Computed values

As2Se3 (space group C2/m), nanosheet, 1L
functional: PBE+D3(BJ)
average nearest-neighbor distance: 2.523 angstrom
out-of-plane distance between the outermost atoms: 5.777 angstrom
unit cell dimension a: 3.739 angstrom
b-axis lattice constant: 9.384 angstrom

BaSrNb2O6 (space group I4/mmm)
functional: DFT (LDA)
DOS within ~0.4 eV of EF: 0.234 states/eV per atom

NiH (space group Fm-3m)
functional: vdW-DF-cx
DOS within ~0.4 eV of EF: 0.560 states/eV per atom

NbW2V3C3 (space group R3)
functional: DFT (r2SCAN)
DOS within ~0.4 eV of EF: 0.463 states/eV per atom
mixing enthalpy with respect to P3m1 NbVC and P3m1 WVC: -11.44 meV per atom

Au2In3Sn (space group R3m), neutral Au-on-In antisite (site 1 of 3), 24-atom cell
functional: DFT-PBEsol
DOS within ~0.4 eV of EF: 0.340 states/eV per atom

B2 CaCd (space group Pm-3m), (110) surface, 8.0 Å film
functional: RPBE
remark: doubtful: it includes the strain energy of another functional's geometry
surface energy: 0.69 J m-2

diamond cubic Si (space group Fd-3m), (111)-oriented surface, 15.7 Å thick hydrogen-passivated film
functional: HSE06@PBE
ionization potential (IP): 5.07 eV

Y4Bi2S3 (space group P-6m2)
functional: DFT-PBEsol
atomic volume: 27.2 Å³/atom

SiGe5N8 (space group Pm), neutral N vacancy (site 1 of 8), 28-atom cell, from the pure elements
functional: MACE-MPA-0 (machine-learned potential)
energy of formation: 2.01 eV

Sn2Si3C2Ge3 (space group P1)
functional: DFT (r2SCAN)
unit cell dimension a: 3.729 angstrom
b-axis lattice constant: 5.351 angstrom
unit-cell parameter c: 9.920 angstrom

CoNiB2 (space group Amm2), (010)-oriented surface, film thickness 7.2 Å
functional: DFT-PBEsol
work function Φ: 5.09 eV

BaPtP (space group P213), Se substituting for P, 1 in 16
functional: DFT (r2SCAN)
energy of substitution: 0.02 eV

NbMoCN (space group P3m1)
functional: DFT-PBEsol
unit cell dimension a: 2.939 angstrom
unit-cell parameter c: 5.466 angstrom

ScGe2SbS5 (space group P3m1), nanosheet, 1L
functional: DFT (LDA)
remark: doubtful: it includes the strain energy of another functional's geometry
E_f: -0.83 eV per atom

Zr2Rh2BiSb (space group R3m)
functional: r2SCAN+rVV10
effective mass of electrons: 1.58 m₀

WMoS3Te (space group P3m1), neutral Te-on-S antisite defect (Te_S) (site 1 of 3), 24-atom supercell
functional: HSE06@PBE
calculated widest band gap in the vicinity of the Fermi level: 0.902 eV
calculated energy gap between occupied and unoccupied states: 0.902 eV

Y2ScAlO6 (space group P-6m2), (11-20)-oriented surface, film thickness 7.0 Å
functional: LAK
E_vac − E_CBM: 1.74 eV

Ni2SbAs (space group P-6m2)
functional: DFT (LDA)
DOS within ~0.2 eV of EF: 0.513 states/eV per atom
⟨vF⟩: 5.944 10⁵ m/s

MoSSe (space group P-6m2), neutral H interstitial (H_i), 24-atom supercell, elemental reference states
functional: DFT (LDA)
remark: doubtful: it includes the strain energy of another functional's geometry
energy of formation: 0.72 eV

HfVN2 (space group P-6m2), (11-20)-oriented surface, film thickness 8.9 Å
functional: DFT (r2SCAN)
remark: doubtful: it includes the strain energy of another functional's geometry
surface energy: 1.43 J m-2

Ag3Zn2 (space group R-3m), substitutional Hg impurity at the Zn site (Hg_Zn), on 1 of 14 sublattice sites
functional: DFT-PBE
unit cell dimension a: 2.919 angstrom
unit-cell parameter c: 34.64 angstrom
average distance from the dopant site to its 12 nearest neighbors: 2.931 angstrom
relative change in mean atomic volume: 1.401 %

MgZnSe2 (space group P3m1), (11-20)-oriented surface, film thickness 8.3 Å
functional: PBE+D3(BJ)
remark: doubtful: it includes the strain energy of another functional's geometry
surface energy: 0.58 J m-2

Cu2GaAlO4 (space group C2/m), neutral O vacancy (V_O) (next to 3 Al and 1 Cu), (10-10) biaxial strain ε = +2.4%, 32-atom cell, relative to the pure elements
functional: DFT (r2SCAN)
remark: doubtful: it includes the strain energy of another functional's geometry
energy of formation: 6.25 eV

stannite-type CuZn2GaS4
functional: DFT-PBE
E_f: -0.70 eV per atom